Formula & Space group & Case & Theory & Result \\
\hline
ordered GeS₀.₂₅Se₀.₅Te₀.₂₅ & Pm, monoclinic & +2% strain applied along the [100] axis & rev-vdW-DF2 & strain-induced change in total energy 0.555 meV atom⁻¹; uniaxial stress (+ tensile, − compressive) 0.375 GPa \\
Sr₂ScNbO₆ & P4/mmm, tetragonal & - & SevenNet-l3i5+D3(BJ) (machine-learned potential) & ΔE relative to the Amm2 configuration 3.934 meV atom⁻¹ \\
ZrRu₃C & Pm-3m, cubic & at 2 gigapascals & PET-OMat-S (machine-learned potential) & lowest ω_opt(Γ) (< 0 if imaginary) 158.6 cm⁻¹ \\
AgCuAl2 & P4mm & +3% uniaxial strain along [100], other dimensions held & DFT (PBEsol) & density of electronic states g(E) within roughly 0.2 eV on either side of the Fermi level 0.378 states/eV per atom; uniaxial stress (+ tensile, − compressive) 3.955 GPa \\
InTe (indium monotelluride) & R3m, rhombohedral & biaxial ε_∥ = +1.2%, (0001) plane & PBE+D3(BJ) & strain-induced change in total energy 1.476 meV atom⁻¹; direction-averaged in-plane stress σ_ip (positive for tension) 0.683 GPa \\
ordered AlSb₀.₂₅P₀.₇₅ & P-43m, cubic & - & DFT (r2SCAN) & volume 22.5 Å^3/atom \\
ScInAl2N4 & Pm & - & DFT (PBE) & mean distance d_avg of the 4 nearest atoms from the In site 2.165 Å \\
NiCuAl₂ & P4/mmm, tetragonal & biaxial ε_∥ = +3%, (001) plane & DFT (PBE) & volume 12.9 Å^3/atom \\